Simulation summary

- BaHg2 in P6/mmm, #191: r2SCAN DOS(EF) (with SOC) 0.83 per eV per atom
- In2O(TeO3)2 in C2/c, #15: r2SCAN energy separation between the two highest valence bands 0.08 eV
- Pt5Sn in Cmmm: r2SCAN Pt–Pt nearest-neighbor distance 2.80 angstrom, distance between the nearest platinum and tin atoms 2.81 angstrom
- BaPt2S3 in P4_12_12, #92: r2SCAN bulk/shear modulus ratio 5.46, speed of longitudinal sound waves 3.50 km/s, shear wave velocity 1.34 km/s, average elastic wave velocity vm 1.52 km/s, Debye temperature θD 157 K, minimum lattice contribution to the thermal conductivity 0.41 W m-1 K-1